Calculated properties

When the (010) surface plane of K<sub>4</sub>ZnO<sub>3</sub> (space group Cc, monoclinic) is calculated with DFT (r2SCAN), the surface energy per unit area is 0.5 J/m2.

We ran r2SCAN+rVV10 on ordered Mg<sub>0.2</sub>Cd<sub>0.8</sub>Te (space group I-4m2, tetragonal) and found that its crystallographic density D<sub>x</sub> is 5.37 g/cm3, its formation energy ΔE<sub>cp</sub> relative to the most competing phases is 1 meV/atom and its cohesive energy per atom is 2.58 eV per atom.

We ran DFT (r2SCAN) on the (0001) surface plane of NaZr<sub>6</sub>Co<sub>4</sub>As<sub>7</sub> (space group P3m1, trigonal) (non-spin-polarized) and found that its surface energy per unit area is 0.5 J/m2.

When the (10-2) surface plane of ordered W<sub>0.5</sub>Mo<sub>0.5</sub>O<sub>3</sub> (space group P2<sub>1</sub>, monoclinic) is calculated with r2SCAN+U, the E<sub>vac</sub> − E<sub>VBM</sub> is 9.1 eV.

We ran DFT (r2SCAN) on ScPt<sub>6</sub>Zn (space group P4/mmm, tetragonal) and found that its ΔH<sub>f</sub> is -0.8 eV per atom.

When Ti<sub>6</sub>TlB<sub>11</sub> (space group R3m, rhombohedral) is calculated with DFT (r2SCAN), the crystallographic density D<sub>x</sub> is 5.75 g/cm3, the formation energy ΔE<sub>cp</sub> relative to the most competing phases is 34 meV/atom, the cohesive energy per atom is 6.46 eV per atom and the density of states at the Fermi level is 0.14 per eV per atom.

When the (11-20) surface plane of Zr<sub>3</sub>V<sub>2</sub>Si<sub>3</sub>C (space group P6<sub>3</sub>/mcm, hexagonal) is calculated with DFT (r2SCAN), the vacuum work function is 4.4 eV.

We ran r2SCAN+rVV10 on the (10-1) surface plane of ordered Sn<sub>0.5</sub>Ge<sub>0.5</sub>Te (space group Pm, monoclinic) and found that its surface energy per unit area is 0.4 J/m2.

When KInS<sub>2</sub> (space group C2/c, monoclinic) is calculated with HSE06+D3, the ΔH<sub>f</sub> is -1.1 eV per atom.

We ran DFT (r2SCAN) on IrCu2Zn (space group C2/m) and found that its crystallographic density D<sub>x</sub> is 12.44 g/cm3, its formation energy ΔE<sub>cp</sub> relative to the most competing phases is 70 meV/atom, its cohesive energy per atom is 4.13 eV per atom and its density of states at the Fermi level is 0.54 per eV per atom.

When Cu<sub>2</sub>ZnSnTe<sub>2</sub>Se<sub>2</sub> (space group C2, monoclinic) is calculated with r2SCAN+rVV10, the crystal elongation from the Wulff construction is 1.04, the flatness of the Wulff construction is 1.11, the average surface energy of the equilibrium crystal shape is 0.52 J/m2, the E<sub>f</sub> of a 5 nm nanoparticle is -0.239 eV per atom and the particle sphericity from the Wulff construction is 0.94.

When YMgAlGeO<sub>6</sub> (space group C2, monoclinic) is calculated with DFT (r2SCAN), the ΔH<sub>f</sub> is -3.0 eV per atom.